First-principles data

4-coordinated vacancy neighboring a pair of dopant atoms in Sn-doped polar HfO2 for Δμ(O) = −2 eV / VASP (PBEsol, Makov-Payne) / E_relax for the first trapped electron: 1.19 eV / optical trap depth of the first electron: 3.54 eV / effective correlation energy U: -0.368 eV